First-principles data

CaPb2Bi2 [#164] by GGA-PBE (remark: doubtful: it includes the strain energy of another functional's geometry) → energy of formation -0.22 eV per atom
B32 LiCd by GGA-PBEsol → volume 18.1 Å³ per atom
Pb3HfTi2O9 [#99] by PBEsol+U → mean electron mass 0.33 electron masses
Cu2CdPbO4 [#99] by GGA-PBEsol (remark: doubtful) → largest spin moment on one atom 0.000 μB
HfSSe [#156], +1.5% uniaxial deformation along [1-100], cell otherwise fixed by PBE+D3(BJ) → mean distance to the nearest neighbour 2.581 Å, shortest distance from S to its first shell of neighbours 2.537 Å, longest distance from S to its first shell of neighbours 2.546 Å
GaInO3 [C2/m] by vdW-DF-cx → energy of formation -1.74 eV per atom
antifluorite Na2O, +2.4% strain applied along the [111] axis by DFT-LDA (remark: without LO-TO splitting) → top optical phonon 312 cm⁻¹
HfNb2TiO8 [#6], +2.4% uniaxial deformation along [100], cell otherwise fixed by GGA-PBEsol → density of states within about 0.4 eV of the Fermi level 0.457 states/eV per atom, energy relative to the unstrained cell 5.676 meV/atom, uniaxial stress, positive in tension 6.932 GPa
CuSbCl2I2 [P3m1], at 3 GPa by PBE+D3(BJ) → lattice constant a 4.002 Å, lattice constant c 10.99 Å, density 5.557 g/cm³, mean distance to the nearest neighbour 2.757 Å
PbTiO2Te [#107], at p = 20 GPa by GGA-PBEsol → change in volume -15.56 %
NbMoS4, sheet, +2% biaxial strain in its plane by DFT-LDA → density of states within about 0.2 eV of the Fermi level 0.441 states/eV per atom, energy relative to the unstrained cell 10.28 meV/atom, mean in-plane stress, positive in tension 2.967 N/m
ScAlN2 [#156] by PET-OMat-S (machine-learned potential) → volume 12.6 Å³ per atom
LiLaIn6 [#123], +3% uniaxial deformation along [110], cell otherwise fixed by GGA-PBEsol (remark: doubtful: the k-mesh, or the interpolation on it, may be too coarse; without LO-TO splitting) → top optical phonon 216 cm⁻¹
WMoO6 [#6] by PET-MAD-S 1.6 (machine-learned potential) (remark: doubtful: it includes the strain energy of another functional's geometry) → energy relative to the P21/m order with 0% unlike pairs -0.669 meV/atom
Pb2TiHfO6 [P4/mmm] by GGA-PBE → volume 13.5 Å³ per atom
CsKGe2Br6 [#6], -2% strain applied along the [100] axis by GGA-PBEsol → energy relative to the unstrained cell 0.644 meV/atom, uniaxial stress, positive in tension -0.278 GPa
Mg3ZnS4 [#221] by GGA-PBEsol → lowest optical phonon at the zone centre (negative if imaginary) 43.56 cm⁻¹
ScCl2 [#225] by revPBE → theoretical band gap 0.00 eV
γ-WO3 by revTPSS (remark: doubtful: the cell's symmetry or starting geometry may have kept it from a lower structure) → mean electron mass 0.34 electron masses [experiment: electron mass 0.9 m_e (298 K, approximate value)]
Hf2TiVO8 [Pm], +1.5% biaxial strain in the (010) plane by GGA-PBEsol → volume 18.6 Å³ per atom
Ca3CTe [Pm-3m] by PET-OMat-S (machine-learned potential) → energy of formation -0.57 eV per atom
TaWC2 [P4/mmm] by GGA-PBEsol → density of states within about 0.2 eV of the Fermi level 0.391 states/eV per atom, mean Fermi velocity 8.525 10⁵ m/s
Cr2WTa3C6 [#143] by GGA-PBE → volume 11.1 Å³ per atom
SnGe9Si6 [#156], -0.5% strain applied along the [0001] axis by PET-MAD-S 1.6 (machine-learned potential) → volume 22.4 Å³ per atom